HSE06 hybrid DFT predicts that GaGe2SbTe6 (P312) has a calculated bandgap of 0.36 eV.
HSE06 hybrid DFT predicts that MgPtO3 (C2/m) has a calculated bandgap of 3.17 eV.
HSE06 hybrid DFT gives CdBe₄Te₅ (P4̄m2, tetragonal) a calculated bandgap of 2.37 eV.
r2SCANh predicts that Bi₂FeGaO₆ (R3, rhombohedral) has a calculated bandgap of 3.08 eV.